Calculated properties

formula, space group, functional, result
Mn1 O4 W1, P21/c, r2SCAN+U, mean Bader charge on manganese atoms 1.62 e; mean Bader charge on tungsten atoms 3.22 e; mean Bader charge on oxygen atoms -1.21 e
In2 O5 P1, P-1, r2SCAN meta-GGA, mean Bader charge on indium atoms 1.75 e; mean Bader charge on phosphorus atoms 3.88 e; mean Bader charge on oxygen atoms -1.47 e
Nb1 Se1 Te1, R3m, r2SCAN+rVV10, mean Bader charge on niobium atoms 1.36 e; mean Bader charge on tellurium atoms -0.54 e; mean Bader charge on selenium atoms -0.82 e
B4 Nd1 Os4, P42/n, r2SCAN meta-GGA, mean Bader charge on neodymium atoms 1.71 e; mean Bader charge on osmium atoms -0.25 e; mean Bader charge on boron atoms -0.17 e
type-II clathrate Na3Si17, -, r2SCAN meta-GGA, mean Bader charge on sodium atoms 0.84 e; mean Bader charge on silicon atoms -0.15 e
Cr3 Si4, I4/mmm, r2SCAN meta-GGA, mean Bader charge on chromium atoms 0.33 e; mean Bader charge on silicon atoms -0.25 e
Rh1 Ru3 Y2, R-3m, r2SCAN meta-GGA, mean Bader charge on yttrium atoms 1.63 e; mean Bader charge on ruthenium atoms -0.74 e; mean Bader charge on rhodium atoms -1.03 e
Mn1 Pa2 Se6, P21/c, r2SCAN meta-GGA, mean Bader charge on manganese atoms 1.13 e; mean Bader charge on protactinium atoms 2.15 e; mean Bader charge on selenium atoms -0.90 e